Simulation summary

| compound | space group | method | magnetization M [μB/atom] |
|---|---|---|---|
| La2Cu(SeO3)4 | P2_1/c | r2SCAN+U | 0.00 |
| CoInTiSe3 | P2_1/m | r²SCAN | 0.00 |
| Y12Ni6Pd | Im-3 | r²SCAN | 0.19 |
| TlBaFe2Cl8 | C2/m | r2SCAN+U+rVV10 | 0.75 |
| Ti5FeCo6 | Immm | r²SCAN | 0.76 |
| La6NiRu2 | C2/m | r²SCAN | 0.08 |
| Cs2LiRuH6 | P-3m1 | r²SCAN | 0.10 |
| CsMnAmSe3 | Cmcm | r2SCAN+rVV10 | 0.00 |
| CeTc4P2 | Cmmm | r²SCAN | 0.00 |
| RbLiNpTe3 | Cmcm | r2SCAN+rVV10 | 0.00 |
| CaFeN3 | Pmma | r²SCAN | 0.00 |
| TaMo2O8 | Cm | r2SCAN+U | 0.00 |
| ScMnCoC2 | I-4m2 | r²SCAN | 0.00 |
| Fe4Pt5Ga | P4/mmm | r²SCAN | 0.00 |
| Rb2NpI2Cl4 | C2/m | r2SCAN+rVV10 | 0.00 |
| CsCrP2O2Se5 | P1 | r2SCAN+rVV10 | 0.00 |